{"formula": "T-phase (P42/nmc) HfO2 (001) film with 2 layers of metal ions and vacuum on both sides", "case": "indices referred to a 3.6 × 3.6 × 5.2 Å cell, in-plane lattice parameters optimized, as-cut areas used, clean surfaces, symmetry-constrained", "xc": "r²SCAN on r²SCAN+rVV10 geometries", "remark": "not checked against measurements", "E_rel of the parent crystal (reference: bulk monoclinic P21/c) [meV per cation]": 147.5}
{"formula": "a free-standing (100) film of 3 cation layers cut from antipolar orthorhombic (Pbca) ZrO2", "case": "indexed on a 10.1 × 5.3 × 5.1 Å cell, bare", "xc": "HSE06 on r²SCAN+rVV10 geometries", "remark": "not checked against measurements", "E_rel of the parent crystal (reference: bulk monoclinic P21/c) [meV per cation]": 55.1}
{"formula": "a free-standing (001) film of 6 cation layers cut from tetragonal (P42/nmc) Hf0.5Zr0.5O2", "case": "indexed on a 3.6 × 3.6 × 5.2 Å cell, Hf and Zr in alternate planes, in-plane lattice relaxed, with areas as cut, bare", "xc": "r²SCAN on r²SCAN+rVV10 geometries", "remark": "not checked against measurements", "E_rel of the parent crystal (reference: bulk monoclinic P21/c) [meV per cation]": 113.7}